Computed values

Pt impurity at the Mo site of the MoSi2(110)/Si(111) heterointerface, 0.49×10¹⁴ per cm²; DFT-r2SCAN (remark: another sort of site lies lower; a nearly equal site gives another shift; the contact is strongly strained; an idealized interface; this method failed its lab check); E(solute at interface) − E(solute in bulk MoSi2) -1.45 eV
phosphorus replacing silicon at the interface between NiSi(100) and Si(111), 1.3×10¹⁴ per cm²; DFT-HSE06 (remark: the contact is strongly strained; the reference site may not be converged; an idealized interface; the same calculation in r2SCAN failed its lab check); dopant segregation energy (interface minus Si bulk) -0.81 eV; E(solute at interface) − E(solute in bulk NiSi) -0.56 eV; impurity energy in bulk NiSi relative to bulk silicon -0.25 eV